Simulation summary

When the (001) surface of tetragonal KAg₂SbS₄ [I-42m] is calculated with r²SCAN+rVV10, the ionization potential is 5.42 eV.
We ran r²SCAN+rVV10 on the (010) surface of FeSbSe [P21/c] and found that its semilocal electron affinity is 4.35 eV and its semilocal ionisation energy is 5.07 eV.
When tetragonal PbBiSe₂F [P4/nmm] is calculated with the study of doping limits (r²SCAN+rVV10, against HSE06's band edges), the p-type doping limit above the valence-band top is 0.70 eV and the n-type doping limit below the conduction-band bottom is 0.01 eV.
When the (201) surface of ZrCoGe [Pnma] is calculated with r²SCAN, the work function is 3.85 eV.
We ran r²SCAN on tetragonal ZrCuSn₂ [P4/nmm] and found that its volume is 20.1 Å³ per atom.
When hexagonal ScFeGe [P-62m] is calculated with r²SCAN, the energy of formation is -0.58 eV per atom.
When trigonal Sc₆Se₂S [P-31m] is calculated with r²SCAN+rVV10, the density is 3.89 g/cm³, the energy above competing phases is 74 meV/atom, the cohesive energy is 5.01 eV/atom and the states at Fermi level is 0.64 per eV per atom.
When triclinic Li₄WO₅ [P-1] is calculated with HSE, the energy of formation is -2.25 eV per atom.